{"formula": "B1 barium monoxide", "xc": "an optimally tuned hybrid with spin-orbit coupling", "calculated E_gap [eV]": 3.97, "experiment": "band gap = 3.8 eV"}
{"formula": "cadmium(II) telluride", "xc": "DD-RSH-CAM with spin-orbit coupling", "calculated E_gap [eV]": 1.66, "experiment": "band gap = 1.5 eV (zinc blende)"}
{"formula": "stannous fluoborate", "sg": "C2/m, No. 12", "xc": "HSE06", "calculated E_gap [eV]": 6.33}
{"formula": "gallium orthovanadate", "sg": "C2/m, No. 12", "xc": "HSE06", "calculated E_gap [eV]": 3.71}